1. Fe3 Mn1 Si4 (R3), double counting: fixed, kelvin: 600: r²SCAN+DMFT at 600 K with a fixed double counting, paramagnetic gap in the paramagnetic DMFT spectral function 0.0 eV
2. Co2 Cu1 Ge2 (Pmma), double counting: fixed, kelvin: 600: r²SCAN+DMFT at 600 K with a fixed double counting, paramagnetic gap in the paramagnetic DMFT spectral function 0.0 eV, ratio of the DMFT effective mass to the band mass 1.37, maximum single-axis long-lived local moment of the paramagnetic phase from DMFT 0.21 μB
3. MnCoAl (I4mm), double counting: fixed, kelvin: 600: r²SCAN+DMFT at 600 K with a fixed double counting, paramagnetic gap in the paramagnetic DMFT spectral function 0.0 eV, highest DMFT-calculated instantaneous local moment along the quantization axis 3.28 μB
4. B2 HfCo (Pm-3m), double counting: fixed, kelvin: 600: r²SCAN+DMFT at 600 K with a fixed double counting, paramagnetic gap in the paramagnetic DMFT spectral function 0.0 eV